Task: estimate the r2SCAN result for cubic Mo$_2$Co (Fm$\bar{3}$m) (at 4 GPa).
Answer: density of states within about 0.2 eV of the Fermi energy 1.191 states/eV per atom

Task: estimate the r2SCAN result for orthorhombic Pt$_3$Ag (Cmmm).
Answer: density of states within about 0.2 eV of the Fermi energy 0.806 states/eV per atom

Q: What does GFN1-xTB (tight binding) give for orthorhombic SiC (Pmma) (remark: doubtful: it relaxed to a cell whose proportions differ from the given one's by over 8%)?
A: The density of states within about 0.2 eV of the Fermi energy is 0.169 states/eV per atom and the mean Fermi velocity ⟨v$_F$⟩ is 7.061 10⁵ m/s.

Task: estimate the PBEsol result for NiAs-type VS.
Answer: density of states within about 0.2 eV of the Fermi energy 0.701 states/eV per atom and mean Fermi velocity ⟨v$_F$⟩ 3.688 10⁵ m/s

Q: What does rSCAN give for IrCu6Al (R-3m)?
A: The density of states within about 0.2 eV of the Fermi energy is 0.470 states/eV per atom.

Task: estimate the r2SCAN result for ScBP2 (P-3m1) (+0.75% uniaxial strain along [0001]).
Answer: density of states within about 0.2 eV of the Fermi energy 0.438 states/eV per atom

Task: estimate the PBE+D3(BJ) result for trigonal ordered PtS$_{0.5}$Se$_{1.5}$ (P3m1) (remark: doubtful).
Answer: density of states within about 0.2 eV of the Fermi energy 0.197 states/eV per atom

Q: What does LDA give for monoclinic IrCo$_3$Si$_4$ (Pm)?
A: The density of states within about 0.2 eV of the Fermi energy is 0.472 states/eV per atom, the spin polarisation of the electronic states near the Fermi level is -8.83 % and the maximum local spin moment is 0.153 μ_B.

Task: estimate the PBEsol result for monoclinic Ni$_3$Cu$_5$ (Cm) (+1.5% biaxial strain in the (001) plane) (remark: doubtful).
Answer: density of states within about 0.2 eV of the Fermi energy 0.784 states/eV per atom

Q: What does PBEsol give for trigonal AuCuIn$_2$Sn$_4$ (P$\bar{3}$m1) (-1.6% biaxial strain in the (10-10) plane)?
A: The density of states within about 0.2 eV of the Fermi energy is 0.362 states/eV per atom, the E$_{strain}$ is 2.540 meV per atom and the avg. in-plane stress (+ = tension) is -1.039 GPa.

Task: estimate the r2SCAN result for tetragonal Sb$_2$S$_2$Te (I4/mmm) (at 2 GPa) (remark: doubtful).
Answer: density of states within about 0.2 eV of the Fermi energy 0.104 states/eV per atom

Task: estimate the rev-vdW-DF2 result for trigonal GePb$_3$C$_3$Sn (P3m1).
Answer: density of states within about 0.2 eV of the Fermi energy 0.208 states/eV per atom

Q: What does PBE give for tetragonal Mg$_2$Cu$_3$O$_5$ (I$\bar{4}$m2) (at 12 GPa)?
A: The density of states within about 0.2 eV of the Fermi energy is 0.695 states/eV per atom.

Q: What does PW91 give for orthorhombic ZrPtSi$_2$ (Pmn2$_1$) (+3% biaxial strain in the (001) plane)?
A: The density of states within about 0.2 eV of the Fermi energy is 0.301 states/eV per atom.

Q: What does RPBE give for orthorhombic NbZr$_3$N$_4$ (Cmmm) (+6.75% shear strain between [001] and [100])?
A: The density of states within about 0.2 eV of the Fermi energy is 0.399 states/eV per atom.

Q: What does PBE give for rhombohedral VMoN$_2$ (R$\bar{3}$m) (on the lattice of ZrMoN2)?
A: The density of states within about 0.2 eV of the Fermi energy is 1.001 states/eV per atom, the mean Fermi velocity ⟨v$_F$⟩ is 2.585 10⁵ m/s, the spin polarisation of the electronic states near the Fermi level is 46.19 % and the maximum local spin moment is 1.640 μ_B.